DFT results

At the PET-MAD-S 1.6+D3(BJ) (machine-learned potential) level, Hf2ZrTiO8 (space group C222) (+1% biaxial strain in the (001) plane) shows a min. optical phonon freq. at Γ (imag. as negative) of 91.72 cm^-1. According to LDA, Sr<sub>2</sub>ZrNbO<sub>6</sub> (space group P4/mmm) (under an applied pressure of 6 GPa) has a density of states within about 0.2 eV of the Fermi energy of 0.197 states/eV per atom. According to Stillinger-Weber (force field), Hg2SeTe (space group P-4m2) (+1.8% shear strain between [110] and [001]) has a min. optical phonon freq. at Γ (imag. as negative) of 58.23 cm^-1. At the PBEsol level, NiAg (space group R-3m) (+1.5% uniaxial strain along [0001]) shows a unit cell dimension a of 2.680 Å, a c-axis length of 13.15 Å, a density of 10.14 g cm⁻³, an avg. NN distance r<sub>NN</sub> of 2.680 Å, a shortest Ni nearest-neighbour distance of 2.680 Å and a longest Ni–X distance (X = first-shell neighbor) of 2.683 Å. At the r²SCAN level, ordered Sn<sub>0.25</sub>Si<sub>0.75</sub>O<sub>2</sub> (space group C2/m) ((010) in-plane biaxial strain of -3%) shows a longest Sn–X distance (X = first-shell neighbor) of 2.006 Å and a strain perpendicular to the (010) plane of 1.905 %. At the r²SCAN level, Sr<sub>2</sub>IrVO<sub>6</sub> (space group I4/m) ((110) in-plane biaxial strain of +3%) (remark: doubtful) shows an elastic strain energy of 20.79 meV per atom. According to PBE0, Ga<sub>3</sub>PAs<sub>2</sub> (space group I-4m2) (lattice parameters set to Al<sub>3</sub>PAs<sub>2</sub> values) has a computed minimum direct band gap of 2.082 eV. At the PBEsol level, YTlOSe (space group Pmm2) (+1.6% biaxial strain in the (010) plane) (remark: doubtful) shows a direction-averaged hole mass m<sub>h</sub> (harmonic mean) of 1.203 m₀. According to r²SCAN, ordered Sc<sub>0.5</sub>In<sub>0.5</sub>N (space group P4/mmm) (uniaxial [001] strain of +3%, laterally clamped) (remark: without LO-TO splitting) has a highest phonon wavenumber at q = 0 (without LO–TO splitting) of 479 cm^-1. At the HSE06@PBE level, Cd<sub>3</sub>Se<sub>2</sub>Te (space group Cmc2<sub>1</sub>) (uniaxial [100] strain of -3.6%, laterally clamped) shows a computed E<sub>gap</sub> of 1.44 eV. At the LDA level, In<sub>4</sub>Al<sub>2</sub>N<sub>5</sub>P (space group P3m1) shows a ΔH<sub>f</sub> of -0.43 eV/atom. At the WC level, a freestanding sheet of ZrS<sub>2</sub> (zirconium disulfide) shows an IP of 6.92 eV. At the optB88-vdW level, beta-Sn (space group I41/amd) shows a density of states within about 0.4 eV of the Fermi energy of 0.546 states/eV per atom. At the PBE level, C49 TiSi2 (space group Cmcm) (+2% uniaxial strain along [010]) shows a density of states within about 0.2 eV of the Fermi energy of 0.271 states/eV per atom, an elastic strain energy of 2.758 meV per atom and a uniaxial stress (tension positive) of 3.263 GPa. In experiments on BiNbO4 (phase not stated), the band gap is 2.6 eV. According to r²SCAN, BiNbO4 (space group Cmmm) has a computed E<sub>gap</sub> of 1.57 eV. At the MACE-MPA-0 (machine-learned potential) level, RuCrCoSi (space group F-43m) shows a min. optical phonon freq. at Γ (imag. as negative) of 192.7 cm^-1. According to PBEsol, NaLiTaNbO<sub>6</sub> (space group R3) ((0001) in-plane biaxial strain of +0.75%) has an electron effective mass m* of 0.99 m₀. At the MACE-MPA-0 (machine-learned potential) level, MoSi<sub>4</sub>C<sub>5</sub> (space group P3m1) (uniaxial [0001] strain of -1.5%) shows an average volume per atom of 10.9 Å³/atom. According to PBE, Cd<sub>6</sub>S<sub>5</sub>Te (space group P3m1) has a ΔH<sub>f</sub> of -0.60 eV/atom. At the PBEsol level, InNi<sub>3</sub> (space group I4/mmm) (lattice parameters set to TaNi<sub>3</sub> values) shows a net magnetic moment μ of 0.00 μB/atom. At the PBEsol level, La<sub>3</sub>LuO<sub>6</sub> (space group P3m1) shows a computed E<sub>gap</sub> of 3.80 eV. According to AM05, PtNi<sub>2</sub> (space group P-3m1) has an average volume per atom of 12.2 Å³/atom. According to HSE06@PBE, Al4PAs2Sb (space group Pmm2) has a computed E<sub>gap</sub> of 1.34 eV. According to PBE, ZrTiGe<sub>2</sub>Si<sub>2</sub> (space group P2) (+1% (001) biaxial strain, out-of-plane dimension fixed) has a density of states within about 0.4 eV of the Fermi energy of 0.386 states/eV per atom, an elastic strain energy of 2.580 meV per atom and a direction-averaged in-plane stress σ<sub>ip</sub> (positive for tension) of 2.612 GPa. According to PBE+U, Y2FeSbO7 (space group Imma) has a maximum atom-resolved spin moment of 4.300 μB. According to PBE, BaGaSnH (space group P3m1) (remark: doubtful: the gap is so narrow that the bands may be crossed or inverted) has a computed E<sub>gap</sub> of 0.10 eV. At the PBE level, MgSe (magnesium selenide) (space group P6<sub>3</sub>mc) ([11-20]–[1-100] shear strain: +2.4%) shows an electron effective mass m* of 0.19 m₀. According to PET-OMat-S (machine-learned potential), TaNbWC3 (space group P3m1) (-1% biaxial strain in the (0001) plane) has an elastic strain energy of 3.428 meV per atom and a direction-averaged in-plane stress σ<sub>ip</sub> (positive for tension) of -5.043 GPa. According to PBEsol, GeHfO<sub>3</sub> (space group Pm-3m) has a VRH Poisson's ratio of 0.313, an aggregate compressional wave velocity V<sub>P</sub> of 6.238 km/s, an isotropic aggregate V<sub>S</sub> of 3.256 km/s and a Debye temperature from elastic constants of 455.5 K. At the rigid-ion Morse (force field) level, MnZnO<sub>2</sub> (space group P-6m2) (remark: not the ground state) shows an average volume per atom of 11.9 Å³/atom. At the r²SCAN level, ScAl3N4 (space group Pm-3m) shows an average volume per atom of 9.2 Å³/atom. At the PET-OMat-S (machine-learned potential) level, RbGe2AsBr2 (space group P-6m2) shows a modulus of rigidity (Hill average) of 13.25 GPa, an isotropic Young's modulus in the Voigt–Reuss–Hill (VRH) scheme of 34.66 GPa, a c<sub>11</sub> of 41.24 GPa, a c<sub>12</sub> of 22.45 GPa, a c<sub>13</sub> of 20.07 GPa and a c<sub>33</sub> of 67.86 GPa.